crystal; space group; theory; remark; result
HgCd2SSe2; Cmc2_1; MS1; -; m_h* (harmonic average over directions) 0.208 mₑ
AgLiCs2Br2Cl2; Pmm2; r²SCAN+D3(BJ); -; m_h* (harmonic average over directions) 1.453 mₑ
BeLi2GeSe4; I-4; DFT-HSE06; -; m_h* (harmonic average over directions) 0.459 mₑ
AlB2PAs2; Imm2; DFT (LDA); -; m_h* (harmonic average over directions) 0.263 mₑ
Sc3LuH4O4Se4; Cm; DFT-PBEsol; -; "m_h* (harmonic average over directions) 0.636 mₑ; excess enthalpy over a mechanical mixture of P21/m LuHOSe and P21/m ScHOSe 3.387 meV atom⁻¹"
PbSrBaF6; Imm2; TASK; -; m_h* (harmonic average over directions) 2.868 mₑ
NiBe3Mg3O8; C2/m; HSE12; -; "m_h* (harmonic average over directions) 1.493 mₑ; frequency of the highest optical mode at Γ in the computed cell 743.5 cm⁻¹"
Ga7AlIn4P6As6; P1; DFT (LDA); doubtful: the gap is so narrow that the bands may be inverted; m_h* (harmonic average over directions) 0.099 mₑ
Al3AgP2Te2; P-4m2; DFT-HSE06; -; m_h* (harmonic average over directions) 0.607 mₑ
Al4InAs2Sb3; Cm; rMS-RPBEl; doubtful; m_h* (harmonic average over directions) 0.204 mₑ
WLa2N4; Fddd; BEEF-vdW; doubtful; m_h* (harmonic average over directions) 1.460 mₑ
PtNiO3; R-3; DFT-r2SCAN; not the ground state; "m_h* (harmonic average over directions) 1.374 mₑ; max. atomic spin moment m_s 1.631 Bohr magnetons"